DFT results

Within RPBE//r2SCAN+rVV10, the reaction C2H5S* + H2 → EtSH + H* at a full inhibitor layer of ethanethiol (bound by EtSH → C2H5S* + ½ H2; 6.3 per nm²) on bare Ru(0001) (1.57 nm² cell) (remark: r2SCAN+rVV10 missed its lab check on layers' densities and losses) is found to have an energy of the adsorbed products relative to the separated reactants of 0.60 eV, a reaction energy from the separated reactants to the separated products of -0.60 eV and a by-product desorption energy of -1.20 eV.